{"formula": "triclinic Sn2WMo2S10", "sg": "P1, no. 1", "case": "In(Sn) defect, 1 in 4", "xc": "HSE", "remark": "doubtful: it includes the strain energy of another functional's geometry", "substitution energy E_sub [eV]": 0.17}
{"formula": "tetragonal MgZr2In", "sg": "P4/mmm, no. 123", "case": "Sn(In) defect, 1 in 8", "xc": "r²SCAN", "substitution energy E_sub [eV]": -0.39}
{"formula": "tetragonal MoRu4Al3", "sg": "I4/mmm, no. 139", "case": "Cu(Ru) defect, 1 in 16", "xc": "GGA-PBEsol", "remark": "doubtful", "substitution energy E_sub [eV]": 0.73}
{"formula": "double perovskite Ba2YOsO6", "case": "Zr(Y) defect, 1 in 4", "xc": "PET-OMat-S (machine-learned potential)", "remark": "not the ground state", "substitution energy E_sub [eV]": -0.15}
{"formula": "monoclinic PdGeSe3", "sg": "C2/m, no. 12", "case": "Sb(Se) defect (site 1 of 3), 1 in 18", "xc": "r²SCAN", "remark": "doubtful: it includes the strain energy of another functional's geometry", "substitution energy E_sub [eV]": 1.28}
{"formula": "rhombohedral Sc2Ge3S3Te3", "sg": "R3m, no. 160", "case": "Pb(Sc) defect (3-fold site), 1 in 6", "xc": "r2SCAN+rVV10", "substitution energy E_sub [eV]": 2.78}
{"formula": "trigonal Mg6Rh2Pd", "sg": "P-3m1, no. 164", "case": "Sn(Mg) defect (next to 3 Mg, 1 Pd and 3 Rh), 1 in 24", "xc": "r²SCAN", "substitution energy E_sub [eV]": -0.23}
{"formula": "orthorhombic TiCoSn", "sg": "Pnma, no. 62", "case": "Cd(Sn) defect, 1 in 8", "xc": "r²SCAN", "substitution energy E_sub [eV]": 1.36}
{"formula": "monoclinic Zr3Co4Ge4", "sg": "C2/m, no. 12", "case": "Zn(Co) defect, 1 in 12", "xc": "DFT-LDA", "remark": "doubtful: it includes the strain energy of another functional's geometry", "substitution energy E_sub [eV]": 0.37}
{"formula": "Ti3IrO", "sg": "I4/mcm", "case": "Fe substituting for Ir, 1 in 8", "xc": "BLYP", "remark": "doubtful: it includes the strain energy of another functional's geometry", "substitution energy E_sub [eV]": 1.77}
{"formula": "trigonal ordered ZnS0.625Te0.375", "sg": "P3m1, no. 156", "case": "Hg(Zn) defect (site 6 of 8), 1 in 32", "xc": "r²SCAN", "substitution energy E_sub [eV]": 1.39}
{"formula": "rhombohedral AgCu2Al4", "sg": "R-3m, no. 166", "case": "Hg(Al) defect (next to 12 Al), 1 in 16", "xc": "r2SCAN+SOC", "remark": "doubtful: it includes the strain energy of another functional's geometry", "substitution energy E_sub [eV]": 0.70}
{"formula": "orthorhombic Ca4AuGa3", "sg": "Pmm2, no. 25", "case": "Pt(Au) defect, 1 in 4", "xc": "OFR2", "remark": "doubtful: it includes the strain energy of another functional's geometry", "substitution energy E_sub [eV]": -0.53}
{"formula": "Sr7Ca3", "sg": "P-1", "case": "Y substituting for Sr (site 2 of 4), 1 in 21", "xc": "r²SCAN", "substitution energy E_sub [eV]": 0.75}
{"formula": "trigonal Y3PtIn5", "sg": "P31m, no. 157", "case": "Hg(In) defect (9-fold site), 1 in 15", "xc": "GGA-PBEsol", "substitution energy E_sub [eV]": -0.19}
{"formula": "monoclinic Ba2LuBiO6", "sg": "C2/m, no. 12", "case": "Ge(Bi) defect, 1 in 4", "xc": "r2SCAN+D3(BJ)", "remark": "doubtful: it includes the strain energy of another functional's geometry", "substitution energy E_sub [eV]": -0.44}